{"compound": "Cs6SnO", "space_group": "R3m, No. 160", "method": "r2SCAN+rVV10", "B0 [GPa]": 5}
{"compound": "CaMgGe2O6", "space_group": "C2/c", "method": "DFT (r2SCAN)", "B0 [GPa]": 106}
{"compound": "KVN2", "space_group": "R3, No. 146", "method": "DFT (r2SCAN)", "B0 [GPa]": 46}
{"compound": "RhZnAl2", "space_group": "I4/mmm, No. 139", "method": "DFT (r2SCAN)", "B0 [GPa]": 153}
{"compound": "Te2S", "space_group": "C2", "method": "r2SCAN+rVV10", "B0 [GPa]": 22}
{"compound": "KTa3Si6N12", "space_group": "P-62m, No. 189", "method": "r2SCAN+rVV10", "B0 [GPa]": 114}
{"compound": "RbIO3", "space_group": "R3m", "method": "DFT (r2SCAN)", "B0 [GPa]": 27}
{"compound": "ScPt4Zn11", "space_group": "P4/mmm, No. 123", "method": "DFT (PBEsol)", "B0 [GPa]": 147}